DFT results

HSE06@PBE run on altaite (PbTe), (001) facet, 16.1 Å thin film finished: ionisation energy = 4.69 eV; vs experiment: PbTe (Fm-3m): ionisation energy = 5 eV (photoemission threshold)
GGA-PBEsol run on trigonal SnPb2SeTe2(10-10) (#164), 11.5 Å thin film finished: ionisation energy = 4.40 eV
PBE0@PBE run on diamond-cubic Ge (Fd-3m), (001) surface, 8.5 Å film, hydrogen-capped finished: ionisation energy = 5.45 eV
GGA-PBEsol run on zinc-blende InSb (F-43m), (110) surface, 9.2 Å film finished: ionisation energy = 4.58 eV; vs experiment: ionisation energy = 4.77 eV (single crystal, (110) face, photoelectric threshold)
LDA run on tetragonal ordered Ga0.5Al0.5P(100) (#115), 9.6 Å thin film finished: ionisation energy = 5.65 eV
GGA-PBE run on orthorhombic ZrSnS4(110) (#74), 10.2 Å thin film finished: ionisation energy = 6.15 eV
r²SCAN+rVV10 run on berndtite (SnS2) (#164), ultrathin sheet, thickness of 2 layers finished: ionisation energy = 7.05 eV; vs experiment: SnS2 (P-3m1): ionisation energy = 6.54 eV
PBE+D3(BJ) run on monoclinic WMo2S6 (#8), ultrathin sheet, thickness of 2 layers (remark: doubtful) finished: ionisation energy = 5.41 eV
r²SCAN run on Bi4Sb2Te9, neutral Bi(Sb) in a sheet, 30-atom supercell finished: ionisation energy = 5.39 eV
GGA-PBE run on tetragonal RbLiS(100) (#129), 6.5 Å thin film finished: ionisation energy = 3.62 eV
MS2 run on CdI2-type HfS2, ultrathin sheet, thickness of 3 layers finished: ionisation energy = 6.60 eV
PBE+D4 run on H-LaBO3 (P21/m), (010) surface, 10.3 Å film finished: ionisation energy = 6.41 eV
PBE+D3(BJ) run on monoclinic GaTe (#12), ultrathin sheet, thickness of 2 layers finished: ionisation energy = 4.91 eV; vs experiment: GaTe (C2/m): ionisation energy = 4.95 eV
GGA-PBE run on thortveitite-type Mg2As2O7(110), 5.1 Å thin film finished: ionisation energy = 7.65 eV
PBE+D3(BJ) run on orthorhombic ordered Sn0.5Ge0.5O2(010) (#18), 7.7 Å thin film finished: ionisation energy = 7.17 eV
r²SCAN run on vacancy-ordered double perovskite Rb2PdCl6(111) (#225), 22.8 Å thin film finished: ionisation energy = 7.00 eV
revPBE run on rock salt PbS(001), 11.8 Å thin film finished: ionisation energy = 4.25 eV; vs experiment: PbS (Fm-3m): ionisation energy = 5 eV (photoemission threshold)
MS2 run on ordered In0.5Ga0.5Te, ultrathin sheet (remark: doubtful) finished: ionisation energy = 5.59 eV
GGA-PBE run on tetragonal Li3AgCl3Br(100) (#107), 12.9 Å thin film finished: ionisation energy = 5.79 eV
rSCAN run on rock salt PbSe(110), 13.2 Å thin film finished: ionisation energy = 4.92 eV
vdW-DF2 run on WMoTe4 (Cm), sheet, 2 layers (remark: doubtful) finished: ionisation energy = 5.03 eV
LDA run on SnSb2Te4 (R-3m), sheet, 2 layers finished: ionisation energy = 4.84 eV
GGA-PBEsol run on hexagonal Mg2PCl(11-20) (#187), 9.0 Å thin film finished: ionisation energy = 5.03 eV
r²SCAN run on hexagonal MoSeTe (#186), ultrathin sheet, 1L (remark: doubtful) finished: ionisation energy = 4.87 eV
GGA-PBEsol run on ScInGaN3 (P3m1), (11-20) surface, 9.5 Å film finished: ionisation energy = 4.53 eV
r²SCAN run on rhombohedral GeBi2Te4 (#160), ultrathin sheet, 1L (remark: doubtful) finished: ionisation energy = 4.78 eV
PBE+D3 run on BiSbTe3 (C2/m), sheet, 1 layer finished: ionisation energy = 5.17 eV
GGA-PBEsol run on InAs, (110) film, about 11 Å thick finished: ionisation energy = 4.88 eV
PBEsol+D3(BJ) run on monoclinic ordered Ag2Se0.5Te0.5(010) (#7), 8.7 Å thin film finished: ionisation energy = 4.90 eV
PBEsol+D3 run on Ag2AlGaAs2I2 (C2), (100) surface, 15.3 Å film finished: ionisation energy = 4.76 eV
rev-vdW-DF2 run on monoclinic ordered InSe0.5S0.5 (#6), ultrathin sheet, 1L finished: ionisation energy = 6.35 eV
GGA-PBE run on HfSiC2 (R3m), (11-20) surface, 9.9 Å film finished: ionisation energy = 3.72 eV